MnLa2KO5 (Immm) by r2SCAN-L -> total magnetic moment per atom 0.44 μ_B/atom
Cr2CoSe4 (C2/m), (110) surface plane, 10.2 Å thick film by PBEsol (remark: doubtful) -> electronic DOS in a window of about ±0.2 eV centered on the Fermi energy 0.643 states/eV per atom, spin polarisation in the vicinity of the Fermi level 29.12 %, maximum local spin moment 2.677 μB
ZnAl3Au2Sc3 (Cm) by r2SCAN+SOC (remark: doubtful: the cell and its end members may not have kept one structure) -> ΔH_mix relative to Sc3Au2Zn4 (C2/m) and Sc3Au2Al4 (C2/m) -15.45 meV/atom
YVOSe2 (C2/m) by r2SCAN -> a-axis lattice constant 11.60 angstrom, unit-cell parameter b 3.681 angstrom, unit cell dimension c 8.472 angstrom
MnCrY2O6 (P21/c), (010) surface plane, 5.6 Å thick film by HSEsol (remark: not the ground state) -> electron affinity 3.03 eV
Ag2PdMg4Si (C2/m) by PBEsol -> average volume per atom 17.0 Å3/atom
CuCo2VZr2 (C2/m) by AM05 -> E_form -0.24 eV per atom
Ta3W2Ru (P4/mmm) by PET-OMAD-S (machine-learned potential) -> c44 80.97 GPa, isotropic Poisson ratio (VRH) 0.344, polycrystalline longitudinal sound velocity 4.529 km/s, shear sound speed (polycrystalline) 2.211 km/s, Debye temperature from elastic constants 292.3 K
Ca2SiS4 (Fddd), (010) surface plane, 11.9 Å thick film by r2SCAN+D3(BJ)-ATM -> specific surface energy 0.81 J m-2
Sr2GeTe4 (Ama2), Sb substituting for Te (site 3 of 3), 1 in 16 by r2SCAN+SOC (remark: doubtful: it includes the strain energy of another functional's geometry) -> energy of substitution 1.78 eV
Sn2S3Te (C2/m), two-dimensional structure, 2-layer-thick film by r2SCAN+D3(BJ)-ATM+SOC -> electron affinity 5.25 eV
ZnAgNiLa2 (P21/m), (001) surface plane, 6.9 Å thick film by PBEsol -> specific surface energy 0.84 J m-2